According to DFT (PBEsol), BaTi2O5 (Pmmn) has a mass per unit volume of 4.391 g/cm3, a nearest-neighbor distance averaged over all atoms of 1.919 Å, a lattice parameter a of 3.795 Å, a cell length b of 11.37 Å, a lattice constant c of 5.490 Å and an average nearest-neighbor distance at the 8-coordinate Ba site of 2.737 Å. As measured, BaTi2O5 (monoclinic, C2) has a density of 5.2 g/cm³ (single crystal).